{"compound": "Ta4VNi", "space_group": "Amm2, No. 38", "method": "DFT-LDA", "density of states within about 0.4 eV of the Fermi level [states/eV per atom]": 1.104}
{"compound": "Ti5Ru4Zn", "space_group": "P4/mmm", "system": "(110) surface, 8.6 Å film", "method": "HISS", "work function [eV]": 4.64}
{"compound": "heazlewoodite-type Ni3Se2", "system": "(10-10) face, 10.3 Å film", "method": "DFT (PBEsol)", "density of states within about 0.2 eV of the Fermi level [states/eV per atom]": 0.643}
{"compound": "Pb8S4TeSe3", "system": "2D sheet", "method": "r2SCAN meta-GGA", "hole mass (harmonic mean over directions) [m_e]": 0.311, "energy of mixing from Pb2SSe and Pb2STe as such sheets [meV/atom]": 1.041}
{"compound": "Tl2CdGeS4", "space_group": "I-42m, No. 121", "method": "DFT (PBEsol)", "remark": "without LO-TO splitting", "highest zone-center phonon [cm-1]": 368}
{"compound": "V5Al2", "space_group": "C2/m, No. 12", "system": "(001) face, 13.2 Å film", "method": "r2SCAN meta-GGA", "work function [eV]": 3.60}
{"compound": "HfTaSe2Te2", "space_group": "P2/m", "method": "rVV10", "formation energy [eV/atom]": -0.73}
{"compound": "CdZn2O3", "space_group": "I4/mmm", "system": "(110) surface, 4.5 Å film", "method": "r2SCAN meta-GGA", "electron affinity [eV]": 4.24}
{"compound": "TiNb2B2", "space_group": "P4/mbm, No. 127", "system": "(100) face, 12.2 Å film", "method": "PBEsol+DMFT", "computed band gap [eV]": 0.00}
{"compound": "K2CaBr4", "space_group": "C2/m, No. 12", "system": "(100) face, 12.2 Å film", "method": "GAM", "computed band gap [eV]": 4.10}
{"compound": "ZrBrCl", "space_group": "R3m", "method": "rVV10", "computed smallest direct gap [eV]": 1.364}
{"compound": "YInBi2", "space_group": "P4/mmm, No. 123", "method": "WC", "computed band gap [eV]": 0.00}
{"compound": "Pt5AlSn", "space_group": "P4/mmm, No. 123", "system": "neutral Al_{Sn} center, 28-atom cell, from the pure elements", "method": "SevenNet-l3i5 (machine-learned potential)", "formation energy [eV]": -1.20}
{"compound": "La8AgSn2", "space_group": "C2/m, No. 12", "system": "(010) face, 8.0 Å film", "method": "HSE06 hybrid DFT", "computed band gap [eV]": 0.00}
{"compound": "Sc4In3N7", "space_group": "Imm2, No. 44", "system": "Al_{In} center (site 3 of 3), 1 in 6", "method": "r2SCAN meta-GGA", "substitution energy [eV]": -2.42}
{"compound": "L12-ordered Fe3Pt", "measured": "ordered moment = 2.7 μB (ordered fcc, for Fe)", "method": "DFT (PBEsol)", "density of states within about 0.2 eV of the Fermi level [states/eV per atom]": 1.181, "mean Fermi velocity [10⁵ m/s]": 2.950, "spin polarisation near the Fermi level [%]": -31.49, "largest spin moment on one atom [μB]": 2.556}
{"compound": "GaAlPSb", "space_group": "P-4m2, No. 115", "system": "neutral P_{Ga} center, 32-atom cell", "method": "HSE06 hybrid DFT", "remark": "doubtful", "net spin moment of the cell [μB]": 0.252, "largest spin moment on one atom [μB]": 0.045}
{"compound": "Sc2C", "space_group": "P-3m1, No. 164", "system": "P_{C} center, 1 in 9", "method": "DFT-LDA", "density of states within about 0.4 eV of the Fermi level [states/eV per atom]": 0.888}
{"compound": "Pd5BiSe2", "space_group": "I4/mmm, No. 139", "method": "DFT-LDA", "remark": "doubtful: it includes the strain energy of another functional's geometry", "formation energy [eV/atom]": -0.25}
{"compound": "Ba2SrCa", "space_group": "P4mm, No. 99", "system": "(110) face, 10.1 Å film", "method": "HISS+SOC", "remark": "doubtful: it includes the strain energy of another functional's geometry", "surface energy [J/m2]": 0.36}
{"compound": "Ti4NiBi2", "space_group": "I4/mcm, No. 140", "system": "(101) face, 10.8 Å film", "method": "r2SCAN meta-GGA", "density of states within about 0.2 eV of the Fermi level [states/eV per atom]": 0.643, "spin polarisation near the Fermi level [%]": 72.63, "largest spin moment on one atom [μB]": 0.869}
{"compound": "Au8ZnAl2", "space_group": "P-1, No. 2", "system": "(001) face, 6.6 Å film", "method": "SOGGA", "work function [eV]": 4.77}
{"compound": "Zr2Pd3NiAl2", "space_group": "P3m1", "system": "(11-20) surface, 8.4 Å film", "method": "HISS", "density of states within about 0.2 eV of the Fermi level [states/eV per atom]": 0.419}
{"compound": "Sc4Zr", "space_group": "C2/m", "method": "HSE12s", "density of states within about 0.4 eV of the Fermi level [states/eV per atom]": 1.232}
{"compound": "Ca2Au2PSb", "space_group": "P3m1, No. 156", "system": "neutral V_{P} center, 24-atom cell, from the pure elements", "method": "PET-MAD-S 1.6 (machine-learned potential)", "formation energy [eV]": 2.23}
{"compound": "Ca6SiGeO2", "space_group": "Fm-3m, No. 225", "method": "DFT-LDA", "elastic Debye temperature [K]": 520.0}
{"compound": "Zr4GaC2", "space_group": "Cmcm, No. 63", "system": "neutral V_{Ga} center, 42-atom cell, from the pure elements", "method": "HSE06 hybrid DFT", "remark": "doubtful: it includes the strain energy of another functional's geometry", "formation energy [eV]": 2.95}
{"compound": "Sr2UCu2S5", "space_group": "C2/m, No. 12", "system": "(010) face, 3.9 Å film", "method": "HSE06 hybrid DFT", "computed band gap [eV]": 2.51}
{"compound": "Sc5Te3", "space_group": "P-31m, No. 162", "system": "Lu_{Sc} center (5-fold site), 1 in 30", "method": "r2SCAN meta-GGA", "substitution energy [eV]": 0.11}
{"compound": "Rh2O3(II)", "system": "(100) face, 14.5 Å film", "method": "HSE06 hybrid DFT", "ionization potential [eV]": 5.54}
{"compound": "SiGe", "space_group": "P4122", "system": "(001) surface, 12.5 Å film, hydrogen-capped", "measured": "Si0.5Ge0.5 (alloy, amorphous): optical gap = 1.45 eV (film, hydrogenated a-Si,Ge:H, about 50 at.% Ge, glow discharge, Tauc plot)", "method": "HSE06 hybrid DFT", "computed band gap [eV]": 1.68}
{"compound": "Ru3RhAl4", "space_group": "I4/mmm, No. 139", "system": "neutral Al_{Ru} center (site 1 of 2), 40-atom cell", "method": "r2SCAN meta-GGA", "mean outward shift of the defect site's first shell of neighbours [Å]": 0.131, "largest shift of a host atom [Å]": 0.162}